Simulation summary

Calculations on Li3Cu2O4 [C2/m] with MACE-MPA-0 (machine-learned potential) yield an E_form of -1.39 eV/atom.
Calculations on Fe substituting for Au in Sr2CoAuN [P4/mmm] (1 in 6) with HSE06 hybrid DFT (remark: doubtful: the cells may be in different spin or electronic states, so their differences needn't come from the stated change) yield a density of electronic states g(E) within roughly 0.4 eV on either side of the Fermi level of 0.371 states/eV per atom.
With r2SCAN+rVV10, we obtain for a niobium dopant on a titanium site (Nb_Ti) in FeTi2V3 [R-3m] (25% Nb doping) a density of electronic states g(E) within roughly 0.4 eV on either side of the Fermi level of 0.747 states/eV per atom.
Calculations on Zr2Ti3Ge4 [P21/c] with DFT-LDA (remark: doubtful: it includes the strain energy of another functional's geometry) yield an E_form of -0.90 eV/atom.
With r2SCAN meta-GGA, we obtain for a (0 0 1)-oriented surface of AuLaS2 [Pmma] (film 5.8 angstroms in thickness) an electron affinity (EA) of 3.02 eV.
With HSE06 hybrid DFT, we obtain for HgS3Zn2 [R3m] a theoretical VBM–CBM gap of 1.75 eV.
With HSE06 hybrid DFT, we obtain for a (11-20)-oriented surface of CuPt3 [R-3m] (film 5.4 angstroms in thickness) a work function of 5.36 eV.
Calculations on BiCa2OSbSr2 [I4mm] with DFT (PBEsol) yield a hole eff. mass (directional harmonic avg.) of 0.223 m_0, a Voigt–Reuss–Hill shear modulus of 32.18 GPa, a Hill Young's modulus E_H of 78.59 GPa, a second-order elastic constant C11 of 94.57 GPa and a second-order elastic constant C12 of 30.75 GPa.
With r2SCAN+rVV10, we obtain for a vanadium dopant on a titanium site (site 2 of 2) in HfO8SiTi2 [Cmm2] (site fraction 1/4) a substitution energy E_sub of 2.21 eV.
Calculations on a neutral zinc vacancy (V_Zn) in CaNiSrZn [R3m] (28-atom supercell, elemental reference states) with SevenNet-l3i5 (machine-learned potential) yield a defect formation enthalpy ΔH_f of 0.99 eV.
Calculations on a vanadium dopant on a zinc site in sanmartinite (O4WZn) (site fraction 1/4) with DD-r2SCANH yield a theoretical largest eigenvalue gap in the neighborhood of the Fermi level of 2.898 eV, a theoretical HOMO-LUMO gap of 1.713 eV, a total magnetization of the cell of 3 μ_B and a largest on-site spin moment of 2.511 μ_B.
Calculations on neutral hydrogen in an interstitial position (H_i) in Ba3Nb4O12 [Im-3m] (38-atom supercell, elemental reference states) with MACE-MPA-0 (machine-learned potential) yield a defect formation enthalpy ΔH_f of 0.64 eV.
With PET-OMat-S (machine-learned potential), we obtain for Pt substituting for Ru (next to 6 Ru and 8 Ti) in ScTi2Ru3 [P4/mmm] (1 in 12) a substitution energy E_sub of -0.55 eV.
Calculations on a (1 0 1)-oriented surface of Fe5Ir [P4/mmm] (film 10.7 angstroms in thickness) with HSE06 hybrid DFT yield a density of electronic states g(E) within roughly 0.2 eV on either side of the Fermi level of 0.360 states/eV per atom, a spin polarization near the Fermi level of -29.04 % and a largest on-site spin moment of 3.400 μ_B.
With HSE06 hybrid DFT, we obtain for Al2OSc6 [Fm-3m] a frequency of the highest optical mode at Γ in the computed cell of 425.9 1/cm, a ν_H of 0.244, a polycrystalline longitudinal sound velocity of 6.837 km/s, a transverse acoustic velocity v_T in polycrystalline form of 3.976 km/s and a Debye characteristic temperature from elastic data of 490.8 K.
With r2SCAN meta-GGA, we obtain for a (1 1 0)-oriented surface of HfSi2Ta3 [Fmm2] (film 8.8 angstroms in thickness) a density of electronic states g(E) within roughly 0.2 eV on either side of the Fermi level of 0.572 states/eV per atom.
With DFT (PBEsol), we obtain for Cu4InPd7 [P-1] a Debye characteristic temperature from elastic data of 304.9 K.
With HSE06 hybrid DFT, we obtain for BiSc7Se2Te2 [P1] (dopant pair: middle) a density of electronic states g(E) within roughly 0.4 eV on either side of the Fermi level of 0.615 states/eV per atom.
Calculations on a neutral thallium vacancy (V_Tl) (14-fold site) in Cl5FeTl3 [Fmmm] (36-atom supercell, elemental reference states) with r2SCAN meta-GGA (remark: doubtful: this method may have relaxed the cell to another structure than the given one) yield a defect formation enthalpy ΔH_f of 1.03 eV.
Calculations on a platinum dopant on a cobalt site (Pt_Co) in CoGaMn2 [F-43m] (site fraction 1/8) with DFT (PBEsol) (remark: doubtful) yield a density of electronic states g(E) within roughly 0.4 eV on either side of the Fermi level of 0.579 states/eV per atom, a spin polarization near the Fermi level of 48.81 %, a total magnetization of the cell of 17.05 μ_B and a largest on-site spin moment of 2.644 μ_B.
Calculations on a neutral nitrogen-on-phosphorus antisite (N_P) (site 2 of 2) in AsB6N3P2 [P3m1] (supercell of 48 atoms) with DFT-LDA yield a density of electronic states g(E) within roughly 0.4 eV on either side of the Fermi level of 0.041 states/eV per atom.
Calculations on Al substituting for Zn (site 3 of 3) in Ca2Zn4Ga3Si [P-4m2] (1 in 12) with r2SCAN+SOC yield a density of electronic states g(E) within roughly 0.4 eV on either side of the Fermi level of 0.283 states/eV per atom.
With HSE06+D3, we obtain for a nanosheet of GaInTe2 [P-3m1] (1L) a theoretical minimum direct band gap of 2.143 eV.
Calculations on Na2HfI6 [R-3] with r2SCAN meta-GGA yield a hole eff. mass (directional harmonic avg.) of 0.777 m_0.
Calculations on a (0001)-oriented surface of MnPt3 [P63/mmc] (film 6.8 angstroms in thickness) with PET-OMat-S (machine-learned potential) yield a specific surface energy of 1.48 J/m2.
With r2SCAN+D4, we obtain for a (0 1 0)-oriented surface of Al2Cu [P21/m] (film 8.4 angstroms in thickness) a work function of 4.30 eV.
With DFT (PBEsol), we obtain for a gallium dopant on an indium site (Ga_In) in AlInMgTe4 [I-4] (site fraction 1/5) a theoretical largest eigenvalue gap in the neighborhood of the Fermi level of 1.317 eV and a theoretical HOMO-LUMO gap of 1.317 eV.
With SevenNet-l3i5 (machine-learned potential), we obtain for a neutral Y vacancy in YSc3Ni4 [R-3m] (32-atom cell, from the pure elements) a defect formation enthalpy ΔH_f of 2.59 eV.
Calculations on Bi2MnTi4 [I4/mcm] with r2SCAN meta-GGA yield a total magnetic moment per atom of 0.05 Bohr magnetons per atom.
Calculations on Cu2Pd3 [I4/mmm] with DFT (PBEsol) yield a density of electronic states g(E) within roughly 0.4 eV on either side of the Fermi level of 1.131 states/eV per atom, a Voigt–Reuss–Hill shear modulus of 57.11 GPa, a Hill Young's modulus E_H of 155.7 GPa, a ν_H of 0.363, a polycrystalline longitudinal sound velocity of 4.889 km/s and a transverse acoustic velocity v_T in polycrystalline form of 2.266 km/s.
Calculations on a neutral tin vacancy (V_Sn) in Ca2La3Sn3 [P63/mcm] (supercell of 32 atoms) with DFT-LDA yield a density of electronic states g(E) within roughly 0.4 eV on either side of the Fermi level of 0.739 states/eV per atom.
Calculations on a (1 0 0)-oriented surface of As2BaIr2 [I4/mmm] (film 4.0 angstroms in thickness) with HSE06 hybrid DFT (remark: doubtful: it includes the strain energy of another functional's geometry) yield a specific surface energy of 0.98 J/m2.